With r2SCAN meta-GGA, we obtain for tetragonal CaMgIn [#139] a volume of 28 Å³/atom. With SevenNet-l3i5 (machine-learned potential), we obtain for tetragonal MoPd₄ [#87] (biaxial ε∥ = +2%, (001) plane) a volume of 15 Å³/atom.